First-principles data

Crystal, Space group, Functional, Result, experiment
SrNi2Sn, R-3m, r2SCAN, nearest neighbours (Ni–Sn) 2.53 Å; nearest neighbours (Sr–Ni) 2.95 Å, -
open-framework Si (Si24), Cmcm, r2SCAN shifted to the HSE06 gap, refractive index at 589 nm (along a) 3.80; refractive index at 589 nm (along b) 3.81; refractive index at 589 nm (along c) 4.03, "Si (Fd-3m): refractive index 3.5 (at 1300 nm), refractive index 3.49 (at 1350 nm)"
VFeIrPt, Pmmm, r2SCAN, resistivity times mean free path along worst axis 16.2 ×10⁻¹⁶ Ω m²; spin polarisation of current -37 %, -
Tl2BaO2, R-3m, r2SCAN+rVV10, shear modulus 15.2 GPa; Young's modulus 40.3 GPa; Poisson ratio 0.32; density 8.63 g/cm³; hydrostatic bulk modulus 35.8 GPa; universal anisotropy index 0.80, -